Simulation summary

LiBaInCl$_{6}$ in P312 | DFT (r2SCAN) | calculated energy gap 4.35 eV